Calculated properties

Q: What does DFT-r2SCAN give for AgCrTi₂ (P4/mmm, no. 123)?
A: The interband contribution to ε2 at 3 eV is 16 and the interband contribution to ε2 at 5 eV is 6.3.

Q: What does DFT-r2SCAN give for Sr2PdPtSn4 (Amm2)?
A: The interband contribution to ε2 at 3 eV is 14 and the interband contribution to ε2 at 5 eV is 5.6.